ωB97M-V//ωB97X-D3(BJ) predicts that the fragmentation of gaseous P(O)H⁺ to PO⁺ and a neutral H atom (remark: not checked against measurements) has an E_diss at 0 K of 0.81 eV. r2SCAN gives a Ga atom (bonded to 4 O; 3.28 Å from the defect) at interstitial H (charge -1; as H on metal; nearest metals Ga at 1.6 Å, In at 2.1 Å, Ga at 2.9 Å, Ga at 3.3 Å and Ga at 3.7 Å) in amorphous 2:1:1 indium-gallium-zinc oxide (remark: not checked against measurements; a learned potential made the glass; usually not the lowest form at this charge; includes a lasting rearrangement of the glass; without the cell's charged background, about 0.2 eV higher per unit of positive charge; with the core hole its sign may differ) an initial-state gallium 1s core-electron binding energy minus its mean value in the film without defects of -0.14 eV and an initial-state chemical shift of the Ga 1s XPS binding energy from the same atom's defect-free value of -0.03 eV. r2SCAN predicts that Mn at an interstitial site (Mnᵢ) in 4H-silicon carbide has a nearest-neighbour Mn–C distance, charge state +2 of 2.11 angstrom, a nearest-neighbour Mn–Si distance, charge state +1 of 2.09 angstrom, a nearest-neighbour Mn–C distance, charge state 0 of 1.94 angstrom and a nearest-neighbour Mn–C distance, charge state -1 of 1.89 angstrom. DD-r²SCAN gives Rh substituting for Ga (RhGa) in wurtzite gallium nitride (net spin 2 μB at charge 0 and 3 μB at charge -1) (remark: such values missed their lab check) a vertical emission energy for radiative electron capture at charge state 0 of 0.88 eV, a vertical absorption energy for exciting an electron from the defect at charge -1 to the conduction band of 2.19 eV, a vertical transition energy for radiative hole capture, initial charge state -1 of 1.50 eV and a vertical photoionization energy for hole emission from charge state 0 of 2.81 eV. PW6B95-D3(BJ)//ωB97X-D3(BJ) gives the gas-phase oxidative-addition pathway from PtCl₂(CO)₂ + H₂O to PtH(OH)Cl₂(CO)₂ (remark: the same calculation in ωB97M-V missed its lab check on transition metals' reaction enthalpies) a ΔH of reaction at 298 K of 202.7 kJ mol⁻¹. rev-vdW-DF2 predicts that the reaction RhH* → Rh* + H* on Al/Rh-terminated RhAl(110) (remark: this method puts whole depositions too far uphill) has a ΔE_rxn (species adsorbed separately) of 0.01 eV. ωB97M-V//r²SCAN+rVV10 predicts that the reaction Al* + 3 F* + 2 Hacac(g) → Al vacancy + AlF(acac)2(g) + 2 HF(g) at a top Al atom (originally bonded to 3 O and 3 F) on surface-fluorinated α-Al₂O₃(0001), 15.3 F nm⁻² (1.37 nm² cell) (remark: r2SCAN+rVV10 missed its lab check on which materials etch) has a total reaction energy per atom removed of 3.49 eV. HSE06 + Boltzmann transport with a constant mean free path gives Nb₂OsB₂ (space group P4/mnc, no. 128) (r2SCAN structure) (remark: the same calculation in r2SCAN missed its lab check) an apparent carrier density 1/(e·abs(⟨RH⟩)) at 295 K of 3.78 ×10²² cm⁻³ and a Hall mobility per nanometre of carrier mean free path (T = 295 K) of 0.834 cm2/V·s. ωB97X-D3(BJ) predicts that gaseous PN⁻ (doublet, anion of: phosphorus mononitride) has a d(P–N) of 1.530 angstrom. LAK on r²SCAN geometries predicts that an O atom (bonded to 1 In, 1 Ga and 2 Zn; 3.45 Å from the defect) at interstitial H (charge -1; as H on metal; nearest metals Ga at 1.7 Å, Zn at 1.7 Å, Ga at 2.5 Å, Zn at 2.7 Å and Ga at 3.0 Å) in amorphous 1:2:1 indium-gallium-zinc oxide (remark: such values missed their lab check; a learned potential made the glass; usually not the lowest form at this charge; includes a lasting rearrangement of the glass) has a ¹⁷O NMR quadrupolar coupling parameter C_Q of -3.96 MHz. RPBE at r²SCAN's lattice gives O on Si's site in diamond cubic Si (space group Fd-3m) (charge -1, C2v symmetry, local vibrational mode: the highest of 2, an asymmetric Si-O-Si stretch) an ω_harm (64-site cell, 1 k-point) of 828 cm-1. HSE06 on r²SCAN+rVV10 geometries predicts that polar orthorhombic (Pca21) HfO2 with Y on 3.12% of the cation sites and Ta on 3.12% of the cation sites (stress-free, one quasi-random Hf30YTaO64 cell, uniform polarization reversal with oxygen crossing the cation planes, through Pbcm) (remark: not checked against measurements) has an energy barrier for polarization reversal of 195.1 meV per formula unit.